GFN1-xTB (tight binding) gives 3C-SiC a total-energy difference E − E_Cm of -524.1 meV per atom.
MS2 gives wurtzite Si0.5Ge0.5 (P6_3mc, no. 186) (remark: doubtful: it includes the strain energy of another functional's geometry) a total-energy difference E − E_Cm of 17.03 meV per atom.